Computed values

When GeSn3Si2N8 in Pm is calculated with rev-vdW-DF2 (remark: doubtful: it includes the strain energy of another functional's geometry), the mixing energy relative to GeSi5N8 and GeSn5N8 in the Pm structure is 71.02 meV/atom.